DFT results

## HfSiO4 in I41/amd, P on Si's site next to P on Si's site, charge +1, spin 1/2, about C1 symmetry
DFT-HSE06 results
remark: this charge is never the stable one
net unpaired spin on all hafnium atoms combined: 0.04 electrons
net unpaired spin on all oxygen atoms combined: 0.47 electrons
net unpaired spin on all phosphorus atoms combined: 0.48 electrons
net unpaired spin on all silicon atoms combined: 0.01 electrons

## monoclinic hafnia, Ti incorporated on the Hf sublattice adjacent to a N interstitial defect, spin-1/2 center with charge +2 and roughly C1 symmetry
DFT-HSE06 results
net unpaired spin on all hafnium atoms combined: 0.01 electrons
net unpaired spin on all nitrogen atoms combined: 0.68 electrons
net unpaired spin on all oxygen atoms combined: 0.30 electrons
net unpaired spin on all titanium atoms combined: 0.00 electrons

## ordered Hf0.5Zr0.5O2 in Pc, S incorporated on the O sublattice, polar orthorhombic, layer-by-layer Hf/Zr ordering on (001), defect charge +1, total spin 1/2, O site (nearest neighbors: 2 Hf + 1 Zr, avg. 2.11 Å), defect point group ≈ C1
DFT-HSE06 results
remark: this charge is never the stable one
net unpaired spin on all hafnium atoms combined: -0.01 electrons
net unpaired spin on all oxygen atoms combined: 0.36 electrons
net unpaired spin on all sulfur atoms combined: 0.65 electrons
net unpaired spin on all zirconium atoms combined: -0.01 electrons